DFT results

crystal, space group, system, theory, remark, result
Pd2PtBa4, #122, "Al_Pt center, 1 in 4", r2SCAN, -, density of states within about 0.4 eV of the Fermi level 0.539 states/eV per atom
BiSc4Se2, #11, "neutral V_Sc center (8-fold site), 28-atom cell", PBEsol, -, density of states within about 0.4 eV of the Fermi level 0.707 states/eV per atom
Al2InIr3, #123, -, HLE17, doubtful, density of states within about 0.4 eV of the Fermi level 0.254 states/eV per atom
PdPt3LaB, #162, "neutral V_B center, 36-atom cell", PBEsol, -, density of states within about 0.4 eV of the Fermi level 0.382 states/eV per atom
In2AgAuNi, #156, "neutral Ag_In center (next to 3 Ag, 3 Au, 3 In and 2 Ni), 30-atom cell", N12, -, density of states within about 0.4 eV of the Fermi level 0.479 states/eV per atom
MgYIn, P-62m, "Zn substituting for Mg, 11.1% Zn", TASK, -, density of states within about 0.4 eV of the Fermi level 0.179 states/eV per atom
PtTe, #166, "As_Te center, 1 in 14", rVV10, -, density of states within about 0.4 eV of the Fermi level 0.503 states/eV per atom
Sr2PtNi3Sb4, P-4m2, "neutral Sb vacancy (site 2 of 3), 30-atom cell", r2SCAN, -, density of states within about 0.4 eV of the Fermi level 0.568 states/eV per atom
Nb3Ti2CN4, #187, "neutral C_i center, 40-atom cell", r2SCAN, -, density of states within about 0.4 eV of the Fermi level 0.392 states/eV per atom
rutile VO2, -, -, EV93, -, density of states within about 0.4 eV of the Fermi level 0.509 states/eV per atom; spin polarisation near the Fermi level 97.13 %; largest spin moment on one atom 1.102 μB
ZnNi3Sc2, #194, "Mg_Sc center, 1 in 12", HSE06, -, density of states within about 0.4 eV of the Fermi level 0.433 states/eV per atom
GaV2Ta, #123, "Sn_Ga center, 25% Sn", r2SCAN, -, density of states within about 0.4 eV of the Fermi level 0.822 states/eV per atom